DFT results

At the r2SCAN level, Sr2Zn3Ga5 in P-4m2 shows a nearest-neighbour Zn–Ga distance of 2.53 Å, a first-neighbor distance r(Zn–Zn) of 2.58 Å, a first-neighbor distance r(Ga–Ga) of 2.64 Å and a nearest-neighbour Sr–Ga distance of 3.30 Å.
At the r2SCAN level, UCr5P3 in P2_1/m shows a V/N of 14.3 Å^3/atom.
According to r2SCAN, RbLi4Ag3F12 in Im-3 has a TC of 2.6 K, a mean-field transition temperature TMF of 3.1 K, a Weiss temperature θW of 3.1 K and a magnon band width of 3.3 meV.
According to r2SCAN, ScNi8P2 in C2/m has a ΔHf of -0.51 eV atom⁻¹.
At the r2SCAN level, BaCa(SeO4)2 in R-3 shows a V/N of 15.0 Å^3/atom.
According to r²SCAN+rVV10, Hg(NH2)Cl in Pmma has an electron band mass of 0.56 m_e.
At the r²SCAN+rVV10 level, Y5Te6 in C2/m shows a C44 of 45.8 GPa, a C55 of 47.6 GPa, a C66 of 33.5 GPa, a C15 of -21.0 GPa, a C25 of 18.6 GPa and a C35 of -1.2 GPa.
According to r2SCAN, Hf3Zr5N2 in Ibam has a spectral width of the hyperbolic regime of 0.00 eV and a mean imaginary dielectric constant ε₂ due to interband transitions at wavelengths of 800 to 2500 nm of 43.